First-principles data

## otherwise H-covered Si(111), reaction Si2H6(g) → SiH3* + SiH3* (dissociative adsorption) at two neighbouring top atoms (bare Si and bare Si), 1.15 nm² cell
transition-state theory on rev-vdW-DF2//r2SCAN+rVV10 results
remark: r2SCAN+rVV10 missed its lab check on barriers
log10 k (s⁻¹) for barrier crossing from the adsorbed state, 800 °C: 9.4
log10 k (s⁻¹) for barrier crossing from the adsorbed state, 1000 °C: 9.8

## O-vacancy defect near the interface of an amorphous HfO$_2$ film on amorphous InGaZn$_4$O$_7$, 5.5 Å into the amorphous InGaZn4O7 from interface 1, at a site bonded to 1 In + 3 Zn, Fermi level at the VBM of amorphous InGaZn4O7, against O2 molecules
HSE06 hybrid DFT results
remark: one site in one model; not checked against measurements
formation energy for a defect charge of 0: 3.71 eV

## a-In–Ga–Zn–O with cation ratio In:Ga:Zn = 1:1:4, O atom (bonded to 1 In, 1 Ga and 1 Zn; to 1 In, 1 Ga and 2 Zn without the defect; 2.37 Å from the defect) at an O vacancy (charge +2; the missing O was bonded to 2 In and 2 Zn; nearest metals Zn at 2.4 Å, In at 2.4 Å, In at 2.4 Å, Zn at 2.9 Å and Zn at 3.4 Å)
HSE06 on r2SCAN geometries results
remark: such values missed their lab check; a learned potential made the glass
¹⁷O quadrupolar coupling constant C_Q: 5.30 MHz

## association complex formed by GaF$_3$ and Zn(C$_2$H$_5$)$_2$ in the gas phase before they exchange ligands to yield Ga(C$_2$H$_5$)F$_2$ and Zn(C$_2$H$_5$)F, singlet
PW6B95-D3(BJ)//ωB97X-D3(BJ) results
remark: not checked against measurements
enthalpy relative to the separated reactants at 298 K: -50.8 kJ mol⁻¹

## atomic C adsorbed on Ni/Si-terminated NiSi(010) (axes b < a < c)
r2SCAN+rVV10//rev-vdW-DF2 results
remark: the same calculation in rev-vdW-DF2 missed its lab check
formation energy relative to CH$_4$(g) and H$_2$(g): 1.84 eV

## near-interface V_O, monoclinic HfO$_2$(001) on amorphous SiO$_2$, 5.9 Å into the monoclinic HfO2 from interface 1, total charge 0, reaction: among the atoms of the O vacancy + H2, a step that breaks Hf-H, Hf-H and Hf-H and forms Hf-H and Hf-H
RPBE results
remark: one path at one site in one model; not checked against measurements
energy change from the isolated neutral site and gaseous H$_2$ to the initial state: -0.46 eV
E$_{FS}$ relative to neutral site + H$_2$(g): -0.41 eV

## gas-phase dissociative electron attachment e⁻ + SnCl2(OMe) → SnCl2⁻ + OCH3
PBE0-D3(BJ)//ωB97X-D3(BJ) results
remark: not checked against measurements
thermochemical threshold at 0 K: -0.39 eV

## rutile titanium dioxide (#136), P incorporated on the O sublattice
r2SCAN meta-GGA results
remark: this charge state isn't settled
phosphorus Bader net charge at a total defect charge of +7: 3.90 e
phosphorus Bader net charge at a total defect charge of +5: 2.41 e
phosphorus Bader net charge at a total defect charge of -1: -0.79 e

## paired La_Hf and V_O at the 180° DW on (110) in o-HfO$_2$ (Pca2_1), with the tetragonal pattern reversed and the polar layers in register, charge +1, defect at (0, 0, 0) and (0.25, -0.25, 0.25) of the non-polar parent's cell, 3-fold O site, one defect per 73 Å² of wall, wall moving with oxygen crossing the cation plane
HSE06 on r2SCAN+rVV10 geometries results
remark: not checked against measurements; the wall slides freely from some places; depends on the cell's width; uncorrected for its images' field, which can attract the wall
largest overall uphill energy for the domain wall to get past the defect, easier of the two directions: 1.518 eV
overall energy barrier for the domain wall to pass the defect, harder direction: 1.519 eV

## bare Ru(0001), reaction [C4H9S]* + HfI4 → I* + [C4H9S]HfI3 at a full inhibitor layer of butanethiol (bound by BuSH → C4H9S* + ½ H2; 5.7 per nm²), 1.57 nm² cell
rev-vdW-DF2//r2SCAN+rVV10 results
remark: not checked against measurements
energy change of reaction from isolated reactants to adsorbed products: -0.36 eV

## polar orthorhombic (Pca21) HfO2 with Sr on 3.12% of the cation sites and compensating vacancies on 1.56% of the O sites, (001) film at +1% biaxial strain, one quasi-random Hf31SrO63 cell
r2SCAN meta-GGA results
remark: not checked against measurements
calculated electronic band gap (counting any defect levels): 4.2 eV

## IrF$_6$ crystal, molecular crystal, space group Pnma, 4 formula units per primitive cell
rev-vdW-DF2 results
remark: this method missed its lab check on differences between like compounds; melting and decomposition are ignored; this functional's sublimation energies depend on the pseudopotentials
log₁₀[p$_{vap}$(-150 °C)/Pa]: -1.8
log₁₀[p$_{vap}$(-100 °C)/Pa]: 2.6
log₁₀[p$_{vap}$(-50 °C)/Pa]: 4.9
log₁₀[p$_{vap}$(25 °C)/Pa]: 6.9
T$_{sub}$(P$_{vap}$ = 1 Torr): 166 K